Calculated properties

Compound; Case; Functional; Remark; Bader charge on the molybdenum (Mo) atom before migration [e]; Total magnetic moment in the initial state of migration [μ_B]; Nearest-neighbor distance of Mo in the initial state of migration [Å]; Strain energy of the glass in the initial state of migration [eV]
interstitial Mo in a-C:H (36 at.% H); in charge state 0, mean value across supercells; DFT-r2SCAN; "the glass is a bond-switching model; an electronic state is unsure"; 1.36; 0; 1.92; 4.21